First-principles data

When Cs3RbPd2TeSe3 [P1] is calculated with HSE06, the calculated band gap is 1.71 eV.
We ran LDA on YZrAl4 [F-43m] and found that its lowest zone-center optical phonon frequency (negative if imaginary) is 161.4 1/cm.
We ran TM on AuPd2Zn [I4/mmm] and found that its enthalpy of formation is -0.33 eV atom⁻¹.
When Cu$_4$PdSb [#216] is calculated with HSE06, the bulk modulus B$_0$ is 120 GPa.
We ran r²SCAN on Ga$_2$CoRh$_3$ [#10] and found that its near-Fermi-level density of states (DOS, window half-width ≈ 0.2 eV) is 0.398 states/eV per atom, its spin polarization around the Fermi energy is -58.93 % and its maximum site-projected spin moment is 2.219 μ_B.
When TaTi$_2$Ge$_2$Si$_4$ [#21] is calculated with rVV10, the atomic volume is 15.3 Å³/atom.
When Ni$_3$PtCa$_2$ [#166] is calculated with r²SCAN, the ρ(300 K) is 23.4 μΩ cm.
When MgZn4Se5 [I-4] is calculated with r²SCAN, the lowest zone-center optical phonon frequency (negative if imaginary) is 76.27 1/cm, the average ε$_∞$ is 5.881, the orientationally averaged refractive index in the long-wavelength limit is 2.425 and the signed birefringence (n$_ε$ − n$_ω$) is -0.001.